Crystal; Symmetry; System; Functional; Calculated energy band gap [eV]
C4H4GaI3N2; P-1; (001) biaxial strain, ε = +1.6%; r²SCAN+D3(BJ); 2.54
Ga7Bi2; P-31m; -; HSE06 hybrid DFT; 0.00
NbIrSi; P-62m; -; PBEsol+SOC; 0.00
SnCl2F; I4/mmm; at 6 GPa; HSE06 hybrid DFT; 1.45
HgZn2Te3; Cc; -; sX-LDA; 1.14
GeBiSbSe4; Cm; -; HSE06 hybrid DFT; 0.38
TiAgZn2; Fm-3m; -; PBEsol+SOC; 0.00
RbTlCu2H4; F-43m; -; HSE06 hybrid DFT; 2.35